Sb<sub>6</sub>Se<sub>2</sub>Te<sub>7</sub> (C2/m) by PET-OMat-S+D3(BJ) (machine-learned potential) -> heat of formation -0.15 eV atom⁻¹